tetragonal Sc<sub>4</sub>ZrZn intermetallic in P4/mmm, No. 123 by DFT (r2SCAN) → unscreened plasma frequency 2.70 eV, RMS Fermi velocity 2.45 ×10⁵ m/s, λ × ρ<sub>0</sub> 18.4 ×10⁻¹⁶ Ω m², min. plasma freq. 2.34 eV, maximum plasma frequency 2.87 eV, product of resistivity and electron mean free path along the most favourable axis 17.2 ×10⁻¹⁶ Ω m²
tetragonal Ti<sub>5</sub>Fe<sub>4</sub>Ir intermetallic in P4/mmm, No. 123 by DFT (r2SCAN) → unscreened plasma frequency 4.15 eV, RMS Fermi velocity 4.12 ×10⁵ m/s, λ × ρ<sub>0</sub> 13.1 ×10⁻¹⁶ Ω m², min. plasma freq. 3.98 eV, maximum plasma frequency 4.23 eV, product of resistivity and electron mean free path along the most favourable axis 12.1 ×10⁻¹⁶ Ω m²
tetragonal MgGaBi<sub>2</sub> intermetallic in P4/mmm, No. 123 by r²SCAN+rVV10 → unscreened plasma frequency 7.76 eV, RMS Fermi velocity 10.5 ×10⁵ m/s, λ × ρ<sub>0</sub> 9.14 ×10⁻¹⁶ Ω m², min. plasma freq. 7.38 eV, maximum plasma frequency 8.45 eV, product of resistivity and electron mean free path along the most favourable axis 8.40 ×10⁻¹⁶ Ω m²
orthorhombic ScPtZn intermetallic in Cmcm, No. 63 by DFT (r2SCAN) → unscreened plasma frequency 4.86 eV, RMS Fermi velocity 5.92 ×10⁵ m/s, λ × ρ<sub>0</sub> 13.7 ×10⁻¹⁶ Ω m², min. plasma freq. 3.77 eV, maximum plasma frequency 6.09 eV, product of resistivity and electron mean free path along the most favourable axis 10.0 ×10⁻¹⁶ Ω m²
orthorhombic Mg<sub>3</sub>Ga<sub>8</sub>Al<sub>3</sub> intermetallic in Immm, No. 71 by DFT (r2SCAN) → unscreened plasma frequency 6.68 eV, RMS Fermi velocity 9.44 ×10⁵ m/s, λ × ρ<sub>0</sub> 11.2 ×10⁻¹⁶ Ω m², min. plasma freq. 6.31 eV, maximum plasma frequency 7.06 eV, product of resistivity and electron mean free path along the most favourable axis 10.2 ×10⁻¹⁶ Ω m²
trigonal YMgAu<sub>2</sub>Al<sub>2</sub> intermetallic in P-3m1, No. 164 by DFT (r2SCAN) → unscreened plasma frequency 5.57 eV, RMS Fermi velocity 7.10 ×10⁵ m/s, λ × ρ<sub>0</sub> 11.9 ×10⁻¹⁶ Ω m², min. plasma freq. 4.53 eV, maximum plasma frequency 6.02 eV, product of resistivity and electron mean free path along the most favourable axis 10.5 ×10⁻¹⁶ Ω m²
tetragonal tantalum cobalt boride (Ta<sub>4</sub>CoB) in P4/mcc, No. 124 by DFT (r2SCAN) → unscreened plasma frequency 2.78 eV, RMS Fermi velocity 2.51 ×10⁵ m/s, λ × ρ<sub>0</sub> 17.7 ×10⁻¹⁶ Ω m², min. plasma freq. 2.59 eV, maximum plasma frequency 3.13 eV, product of resistivity and electron mean free path along the most favourable axis 15.4 ×10⁻¹⁶ Ω m²
tetragonal V<sub>2</sub>Sc<sub>2</sub>Ge<sub>2</sub>N in I4/mmm, No. 139 by DFT (r2SCAN) → unscreened plasma frequency 2.09 eV, RMS Fermi velocity 2.21 ×10⁵ m/s, λ × ρ<sub>0</sub> 26.7 ×10⁻¹⁶ Ω m², min. plasma freq. 1.38 eV, maximum plasma frequency 2.37 eV, product of resistivity and electron mean free path along the most favourable axis 21.3 ×10⁻¹⁶ Ω m²